Calculated properties

Crystal & Symmetry & Case & Functional & Remark & Result \\
\hline
BiScGeO5 & C2/c & - & DFT-r2SCAN & has imaginary modes & high-frequency relative permittivity 4.67; refractive index n 2.16; optical birefringence 0.048; sub-bandgap reflectance 0.135; electronic polarizability α$_e$ 13.9 Å³ per formula unit; highest longitudinal-optic (LO) polar mode frequency 809 cm-1 \\
Zn3In2Te6 & R3 & at 600 K & r²SCAN+rVV10 & - & lattice thermal conductivity κ$_L$ of an individual 100 nm crystallite along the a axis 1.1 W/(m K); κ$_L$ along b in a single 100 nm grain 1.1 W/(m K); c-axis κ$_{ph}$ within one 100 nm crystallite 0.95 W/(m K) \\
HgCdS$_2$ & I-42d, no. 122 & - & r²SCAN+rVV10 and r²SCAN & - & largest longitudinal component of the piezoelectric stress tensor in any direction 0.59 C m⁻²; effective d$_{33}$ along the optimum direction 13.3 pC/N; largest shear component of the piezoelectric strain tensor 25.0 pC/N; absolute value of the hydrostatic piezoelectric modulus d$_h$ 0.0 pC/N; largest longitudinal open-circuit electric field per unit uniaxial stress 96.3 mV m/N; max. coupling kt² 2.9 % \\
BaPtF & R-3m & - & r²SCAN with spin–orbit coupling & The undoped crystal's own electrons and holes change the coefficient by 10 μV/K or more up to 10¹⁹ per cm³ at 600 K and up to 10²⁰ at 900 K, and the second set's often at heavier doping and lower temperature too. Those values, of which some even have their sign reversed, hang on the gap, and on giving electrons and holes the same relaxation time. r2SCAN usually makes a gap too narrow. HSE06 gives these bands a gap of 0.75 eV & thermopower of the undoped material at 300 K assuming DOS-proportional scattering -767 μV K⁻¹; thermopower of the undoped material at 600 K assuming DOS-proportional scattering -372 μV K⁻¹; thermopower of the undoped material at 900 K assuming DOS-proportional scattering -246 μV K⁻¹ \\
B11 TiAu & P4/nmm & at 600 K & DFT-r2SCAN & - & third-order anharmonic force in classically sampled thermal configurations as a percent of the harmonic force 21; percentage of the inverse lifetime of heat-carrying phonons due to four-phonon collisions 22; coherence contribution to lattice thermal conductivity in percent 1 \\
LuAuSi & P-6m2, no. 187 & free carriers (electrons) & HSE06 with spin–orbit coupling & - & Seebeck coefficient α for a doping density of 1e+18/cm³ at 600 K -15 μV K⁻¹; Seebeck coefficient α for a doping density of 1e+19/cm³ at 600 K -16 μV K⁻¹; Seebeck coefficient α for a doping density of 1e+20/cm³ at 600 K -18 μV K⁻¹; Seebeck coefficient α for a doping density of 1e+21/cm³ at 600 K -31 μV K⁻¹ \\
Ca$_5$(BO$_3$)$_3$F & Cm, no. 8 & - & DFT-r2SCAN & signs depend on the cell's orientation & piezoelectric coefficient d$_{31}$ 2.2 pC/N; piezoelectric coefficient d$_{32}$ 1.9 pC/N; piezoelectric coefficient d$_{33}$ -1.3 pC/N; piezoelectric coefficient d$_{35}$ 2.6 pC/N \\
CsGdZnTe$_3$ & Cmcm, no. 63 & - & r²SCAN+rVV10 and PBEsol & - & ε(0) 12.3 \\